Computed values

NaMn3Fe2O8 (R3m) by PBE+U -> lattice constant a 6.150 Å, lattice constant c 14.77 Å